DFT results

Compound; Symmetry; System; Functional; Theoretical E_gap [eV]; measured
TaNbN2; P-3m1; on the lattice of TaMoN2; AM05; 0.0; -
L10 CoPt; P4/mmm, tetragonal; -2.25% biaxial strain in the (001) plane, other dimensions held; DFT (PBEsol); 0.0; unstrained CoPt (phase not stated): band gap 0 eV (metallic, no gap)
sulfur(VI) oxide (SO3); P-42_1c, tetragonal; at 2 GPa; LC-ωPBE; 13.6; -
Sn2Si4C3Ge3; Pmm2; -1% biaxial strain in the (010) plane; DFT-LDA; 0.0; -